Computed values

1. monoclinic O₂Zr, Ge_Zr-Oᵢ pair, spin-1/2 center with charge +1 and roughly C1 symmetry: HSE06 hybrid DFT total spin population on the Ge atoms 0.00 electrons, total spin population on the O atoms 1.01 electrons, total spin population on the Zr atoms -0.01 electrons